Simulation summary

L12 VRh3(100)/orthorhombic Cd2GeAs4(001); r2SCAN+rVV10; shortest distance across: 2.44 Å; interface dipole: 0.74 eV
P4/mmm MnAl(001) on P63/mmc BaAgP(10-10); r2SCAN+rVV10; shortest distance across: 2.36 Å; interface dipole: 0.54 eV
cubic Ir(111)/tetragonal CuBSe2(103); r2SCAN+rVV10; shortest distance across: 2.07 Å; interface dipole: 0.04 eV
monoclinic Ni3Sn4(001)/monoclinic SrNb2O6(011); r2SCAN+rVV10; shortest distance across: 1.93 Å; interface dipole: 1.24 eV
fcc Rh(110)/hexagonal MgTe(11-20); r2SCAN+rVV10; shortest distance across: 2.64 Å; interface dipole: 0.22 eV
orthorhombic YGe(001)/cubic Cs2PtCl6(100); r2SCAN+rVV10; shortest distance across: 2.53 Å; interface dipole: -1.09 eV
P21/c MoO2(100) on P3121 GeO2(10-10); r2SCAN+rVV10; shortest distance across: 1.76 Å
P6/mmm ZrB2(0001) on P-6m2 InSe(0001); r2SCAN+rVV10; shortest distance across: 2.57 Å; interface dipole: -0.32 eV
Fm-3m ThN(100) on P-4m2 InGaAs2(001) [zincblende (100)]; r2SCAN+rVV10; shortest distance across: 2.28 Å; interface dipole: -2.06 eV
hexagonal TaB2(10-12)/triclinic Fe3Al2Si3(001); r2SCAN+rVV10; shortest distance across: 2.08 Å; interface dipole: -0.43 eV
fcc Al(111)/hexagonal perovskite Ba5Ta4O15(0001); r2SCAN+rVV10; shortest distance across: 1.91 Å; interface dipole: 2.26 eV
orthorhombic V3B4(001)/chalcopyrite AgAlTe2(110); r2SCAN+rVV10; shortest distance across: 2.27 Å; interface dipole: -0.48 eV